First-principles data

formula, symmetry, system, functional, remark, result
decomposition of adsorbed Hf(NH3)Cl4 to adsorbed HfCl4 and adsorbed NH3 on Hf/N-terminated HfN(100), -, -, harmonic transition-state theory on RPBE//rev-vdW-DF2, no saddle was found on the path, "log10 of the forward rate constant in s⁻¹ (200 °C) 8.4; log10 of the forward rate constant in s⁻¹ (300 °C) 9.9; log10 of the forward rate constant in s⁻¹ (400 °C) 11.0; log10 of the backward rate constant in s⁻¹ (300 °C, per site at unit coverages) 11.3"
interstitial B at the Σ9 (221)[1-10] symmetric tilt grain boundary in CsCl-type NiAl, -, "one boron atom for every 0.25 nm² of grain boundary, elongated normal to it at 0 K with transverse dimensions constrained, 56-site bicrystal of least width 4.0 Å, boundaries separated by 14 Å, strain based on the clean bicrystal's length, positive values tensile", PBEsol, "a lower structure of the boundary may exist; a rearranged structure's, as it has already given way in part", normal stress (at 18% strain) 15.9 GPa; normal stress (at 21% strain) 17.8 GPa; normal stress (at 24% strain) 19.2 GPa; normal stress (at 24.75% strain) 19.4 GPa; normal stress (at 25.5% strain) 19.1 GPa; normal stress (at 27% strain) 19.0 GPa
bare Cu(111) surface, -, "C atom (bonded to 3 H and In; one of 2 alike) of intact adsorbed (3-dimethylaminopropyl)dimethylindium, surface coverage 1.14 nm⁻²", RPBE ΔSCF on r2SCAN+rVV10 geometries, "not checked against measurements; partly dissociated, with a bond stretched by over 18%; at best metastable, as a reacted form is lower", "core-level C 1s binding-energy shift (relative to C bonded to 3 H and In in gaseous InMe2(dmp), after adding the adsorbate-free surface's work function) -1.31 eV"
alpha-quartz silica, -, "complex formed by a sulfur-for-oxygen substitution and a magnesium-for-silicon substitution, charge -1, spin 1/2, about C1 symmetry, nucleus: O with 2 Si at 1.61 Å, 3.08 Å from the atom with the most spin", HSE06, -, principal ¹⁷O hyperfine value (smallest in size) -0.69 MHz; principal ¹⁷O hyperfine value (middle in size) -0.82 MHz; principal ¹⁷O hyperfine value (largest in size) -5.81 MHz; core-polarization part of the isotropic ¹⁷O hyperfine coupling 1.17 MHz
alpha-gallium nitride, -, "complex formed by a tin-for-gallium substitution and a cadmium-for-gallium substitution, charge +1, spin 1/2, about Cs symmetry, nucleus: Ga with 4 N at 1.93 to 1.95 Å, 1.95 Å from the atom with the most spin", r2SCAN on HSE06 geometries, the isotropic part lacks core polarization; in a test radical the isotropic part was over 25% off the all-electron value, isotropic ⁶⁹Ga hyperfine coupling a -74.7 MHz; axial ⁶⁹Ga hyperfine coupling b (A∥ = a + 2b) 1.78 MHz
amorphous oxide of In and Ga in the atomic ratio 1:2, -, "O atom (neighbours Ga at 1.82 Å (which has 5 O), Ga at 1.89 Å (5 O), Ga at 2.04 Å (5 O)), defect-free, melt-quenched sample 3, broadened by 1 eV, energy scale aligned to the experimental peak of ZnO", r2SCAN with a full core hole, not checked against measurements; a learned potential made the glass, peak cross-section of the O K-edge absorption (1st of 2 peaks) 1.47 Mb; peak cross-section of the O K-edge absorption (2nd of 2 peaks) 0.68 Mb
o-Hf0.5Zr0.5O2(100) on a-SiO2, -, O atom (bonded to 1 Si at 1.62 Å and 1 Hf at 2.11 Å with an angle of 100°; 4.8 Å from the defect's centre; 0.8 Å into the amorphous SiO2 from the interface) at an O vacancy with 2 La in place of Hf and Zr beside it (charge -2; 0.8 Å into the orthorhombic Hf0.5Zr0.5O2 from the interface) in a stack, r2SCAN ΔSCF on HSE06 geometries, atoms' shifts narrowly missed their lab check; one small model of the interface; the alloy is an ordered stand-in; includes this model's interface dipole, core-level O 1s binding-energy shift (relative to the mean line inside the orthorhombic Hf0.5Zr0.5O2 without the defect) -0.28 eV
splitting of surface-bound PF into adsorbed fluorine and phosphorus atoms on Rh(100), -, -, harmonic transition-state theory on r2SCAN+rVV10//rev-vdW-DF2, the same calculation in rev-vdW-DF2 missed its lab check on barriers, "log10 of the forward rate constant in s⁻¹ (200 °C) -2.9; log10 of the forward rate constant in s⁻¹ (300 °C) -0.1; log10 of the forward rate constant in s⁻¹ (400 °C) 1.9; log10 of the backward rate constant in s⁻¹ (300 °C, per site at unit coverages) 2.6"
zinc (Zn), No. 194, "(11-20) slab, slab thickness 15.7 Å, stepped cleavage surface, lateral cell dimensions 4.52 × 9.84 Å, Zn at depth 0.81 Å from the uppermost atom", r2SCAN, may depend on the slab's thickness, Bader charge -0.03 e; shortest Zn-Zn distance 2.563 Å
wurtzite aluminum nitride, No. 186, "complex formed by a sulfur-for-nitrogen substitution and an oxygen-for-nitrogen substitution, charge +1, spin 1/2, about C1 symmetry, nucleus: Al with 2 N at 1.86 to 1.87 Å, 1 O at 1.97 Å and 1 S at 2.28 Å, with the most spin", DD-PBE0 on HSE06 geometries, this charge is never the stable one; the isotropic part lacks core polarization, isotropic ²⁷Al hyperfine coupling a 412 MHz; axial ²⁷Al hyperfine coupling b (A∥ = a + 2b) 30.2 MHz
"hydroxylated monoclinic HfO2(001), with 7.6 bridging OH per nm²", -, "Zr atom (in C9H17N2Zr; bonded to H, 2 N and 6 C, and to 3 O of the surface) of the adsorbed product of the step O-H* + ZrCp(NMe2)3 → O-Zr(C5H5)(NMe2)2* + HNMe2, coverage 0.95 per nm²", r2SCAN ΔSCF on r2SCAN+rVV10 geometries, not checked against measurements; the product may have lower forms; less sure for a transition metal in a compound, core-level Zr 3d5/2 binding-energy shift (relative to Zr bonded to 3 N and 5 C in gaseous ZrCp(NMe2)3) 1.02 eV; initial-state part of the Zr 3d5/2 shift (relative to Zr bonded to 3 N and 5 C in gaseous ZrCp(NMe2)3) 2.02 eV; final-state (screening) part of the Zr 3d5/2 shift (relative to Zr bonded to 3 N and 5 C in gaseous ZrCp(NMe2)3) -1.00 eV
"In-Ga-Zn oxide (amorphous, 2:1:1 metal atomic ratio)", -, "O atom (of a hydroxyl; neighbours In at 2.08 Å (which has 6 O), In at 2.29 Å (6 O), In at 2.51 Å (7 O); H at 0.982 Å; 0.98 Å from the defect) at interstitial H (charge +1; as a hydroxyl; nearest metals Zn at 2.5 Å, In at 2.5 Å, Ga at 2.7 Å, In at 2.7 Å and In at 2.9 Å)", r2SCAN with half a core hole, such values missed their lab check; a learned potential made the glass; includes a lasting rearrangement of the glass, shift of the onset of the O K-edge absorption (relative to the same atom without the defect) 1.90 eV; shift of the centroid of the O K-edge absorption (relative to the same atom without the defect) 1.32 eV
cubic scandia, -, "argon hopping between interstitial positions, path: the lowest for long-range travel, charge 0", HSE06, not checked against measurements, lowest principal value of the saddle's elastic dipole less the ground state's orientation average (positive if it expands the crystal) -9.9 eV; middle principal value of the saddle's elastic dipole less the ground state's orientation average (positive if it expands the crystal) 5.5 eV; highest principal value of the saddle's elastic dipole less the ground state's orientation average (positive if it expands the crystal) 10.1 eV
"hydroxylated monoclinic ZrO2(-111), with 4.5 bridging OH per nm²", -, "reaction O-H* + Zr(MeCp)2Me(OMe) → O-Zr(MeCp)2Me* + MeOH (first ligand exchange), calculated in a cell of 1.33 square nanometers", r2SCAN+rVV10, not checked against measurements, "reaction energy (from the separated reactants to the separated products) -0.93 eV; reaction energy (from the separated reactants to the adsorbed products, before desorption) -1.32 eV; desorption energy of the gaseous product 0.39 eV"
amorphous oxide of Ga and Zn in the atomic ratio 1:2, -, "O atom (bonded to 1 Ga and 3 Zn; 3.74 Å from the defect) at interstitial H (charge -1; as a hydroxyl; nearest metals Zn at 2.4 Å, Ga at 2.6 Å, Zn at 2.6 Å, Ga at 2.6 Å and Zn at 3.0 Å)", r2SCAN, "not checked against measurements; a learned potential made the glass; metals trap two of the electrons, and in HSE06 such forms are almost never as stable as charge +1; without the cell's charged background, about 0.2 eV higher per unit of positive charge; with the core hole its sign may differ", initial-state O 1s binding-energy shift (relative to its element's mean in the defect-free film) 0.09 eV; initial-state O 1s binding-energy shift (relative to the same atom without the defect) -0.10 eV
"Zn/Hf co-substituted Al0.75Sc0.25N in the layered hexagonal phase, kept flat, with cation-site fractions of 4.17% and 4.17%, respectively", -, "zero external stress, random alloy modelled by one Al32Sc12Hf2Zn2N48 SQS", r2SCAN, the same calculation in HSE06 missed its lab check, computed band gap (counting any defect levels) 2.19 eV